DFT results

We ran transition-state theory on rev-vdW-DF2//r2SCAN+rVV10 on the reaction N-H* + SiMe2(C2H4CF3)(NMe2) → N-SiMe2(C2H4CF3)* + HNMe2 (SiMe2(C2H4CF3)(NMe2) = (dimethylamino)dimethyl(3,3,3-trifluoropropyl)silane) on a-Si3N4 with 4.3 NH2/nm² and 4.3 NH/nm² (1.16 nm² supercell, gas pressure 10 Pa) (remark: this method missed its lab check on sticking probabilities; its edge-sharing tetrahedra may be unusually reactive; one patch of a glass that a learned potential made; the slab has a lower form) and found that its activation energy for reaction out of the adsorbed state from the Arrhenius equation at 250 °C is 1.32 eV, its log10(k/s⁻¹) from the adsorbed state at 250 °C is -1.7, its log10 of the backward rate constant (s⁻¹) at 250 °C is -2.6 and its log10 of the reactive sticking coefficient at 250 °C is -14.2.

We ran transition-state theory on HSE06-D3(BJ)//r2SCAN+rVV10 on the reaction OH* + PhPO3H2 → C6H6O3P* + H2O (PhPO3H2 = phenylphosphonic acid) on methylated amorphous SiO2 (a model of SiOCH), with 2.8 Si-CH3 and 1.4 OH per nm² (1.45 nm² cell, gas at 10 Pa) (remark: r2SCAN+rVV10 missed its lab check on sticking probabilities; one patch of a glass that a learned potential made; the slab may have a lower form) and found that its activation energy for reaction out of the adsorbed state from the Arrhenius equation at 250 °C is 1.96 eV, its log10(k/s⁻¹) from the adsorbed state at 250 °C is -5.7 and its log10 of the reactive sticking coefficient at 250 °C is -10.9.